First-principles data

[PBEsol ΔSCF on r²SCAN geometries] amorphous HfO2 layer between (001)-oriented TiN electrodes with an additional 5.2 oxygen atoms per square nanometre, Ti atom (bonded to 4 N at 2.02 to 2.20 Å and 2 O at 2.07 to 2.23 Å; 2.2 Å from the defect's centre; in the electrode's outer plane) at an N vacancy (in the electrode's outer plane) in a stack (remark: atoms' shifts narrowly missed their lab check; one small model of the interface; the stack has a lower, rebuilt form; atoms move off their sites): ΔBE (Ti 2p, same atom, with defect minus without) = -0.05 eV, ΔEB^initial(Ti 2p) vs. the same atom without the defect = 0.43 eV, final-state term of ΔEB(Ti 2p) relative to the same atom in the defect-free model = -0.48 eV